First-principles data

Crystal, System, Method, Remark, C_Q (e²qQ/h) of ⁷¹Ga [MHz]
amorphous InGaZnO4 (cooled at 270 K/ps), "Ga atom (bonded to 4 O; 3.25 Å from the defect) at an O vacancy holding two H (charge 0; as two H on metals; the missing O was bonded to 2 In, 1 Ga and 1 Zn; nearest metals Ga at 1.8 Å, In at 2.2 Å, In at 2.3 Å, Zn at 2.3 Å and In at 3.6 Å)", LAK on r2SCAN geometries, such values missed their lab check; a learned potential made the glass, 16.4